DFT results

Q: What does rSCAN give for a neutral vacancy on the silicon sublattice (V<sub>Si</sub>) (next to 3 Pt) in PtIrMg<sub>4</sub>Si<sub>2</sub> (P-6m2, #187) (32-atom simulation cell, with respect to the elemental phases) (remark: doubtful: it includes the strain energy of another functional's geometry)?
A: The formation energy is 1.65 eV.